## CaAl2Te4 [I422]
BEEF-vdW results
atomic volume: 33.1 A^3/atom